Computed values

Formula  Space group  System  Functional  Average nearest-neighbor distance [Å]  Mean distance between the Ti site and its first-shell neighbors [Å]
Ti3C2  P-3m1  same cell size and shape as Zr3C2  DFT (r2SCAN)  2.190  2.251